Computed values

When a (100) film of Y8Ag2Ga (about 8 Å thick (on the ordered crystal's own axes), with Cd for the outermost Ag) is calculated with WC, the DOS within ~0.2 eV of E_F is 1.287 states/eV per atom.
When ordered Ge2.5Si1.5C(100) in Imm2 (thickness t = 3.6 Å) is calculated with r2SCAN meta-GGA, the DOS within ~0.2 eV of E_F is 0.172 states/eV per atom.